First-principles data

According to B3LYP, Ce substituting for Si (site 2 of 3) in Ge3Si3N8 in Pm (1 in 6) has a calculated widest gap near the Fermi level of 3.416 eV and a calculated gap between filled and empty levels of 3.416 eV.
At the DFT-PBE level, an As atom occupying a Si lattice site (As_Si) (next to 2 Ge and 2 Si) in ordered Si₀.₇₅Ge₀.₂₅ in P4̄m2 (1 in 24) shows a calculated widest gap near the Fermi level of 0.376 eV and a calculated gap between filled and empty levels of 0.000 eV.
According to revPBE, ordered Zr₀.₅Hf₀.₅N in P4/mmm has a calculated band gap of 0.0 eV.
According to DFT-PBEsol, a (112̄0)-oriented Si₃CGe₂ surface in P3m1 (3.6 Å film) has an ionization energy of 4.9 eV.
According to HSE06@PBE, a (0 1 0)-oriented alpha-lead(II) fluoride surface in Pnma (3.9 Å film) has an ionization energy of 7.9 eV.
At the PBE+D4 level, the (100) surface of Cd3F2Br4 in I4/mmm (12.2 Å film) (remark: doubtful: it includes the strain energy of another functional's geometry) shows a surface energy of 0.2 J/m².
According to PBE+D3, a (1 1 0)-oriented zircon-type lutetium phosphate surface (7.2 Å film) has a calculated smallest direct gap of 4.556 eV. Experimentally, bulk LuPO4 (I41/amd) has a band gap of 8.3 eV.
According to MACE-MPA-0 (machine-learned potential), BaCaTiNbO6 in Pmmm has a volume of 13 Å³ per atom.
At the DFT-PBEsol level, ordered Si₀.₅Ge₀.₂₅Sn₀.₂₅ in P3m1 shows a lattice constant a of 4.061 Å, a lattice constant c of 6.723 Å, a density of 4.280 g/cm³, a mean distance to the nearest neighbour of 2.429 Å and a shortest distance between two atoms other than H of 2.359 Å.
According to DFT (r2SCAN), a (1 1 0)-oriented TiTaGe₂Si₂ surface in F222 (6.3 Å film) (remark: doubtful: it includes the strain energy of another functional's geometry) has a surface energy of 1.7 J/m².
At the PBE+D3(BJ) level, a Si atom occupying a P lattice site (Si_P) in InVP₂Br₂ in P6̄m2 (25% Si) shows a density of states within about 0.4 eV of the Fermi level of 0.600 states/eV per atom.
According to DFT-PBEsol, half-Heusler ZrCoSb in F4̄3m has an electron effective mass of 1.67 electron masses.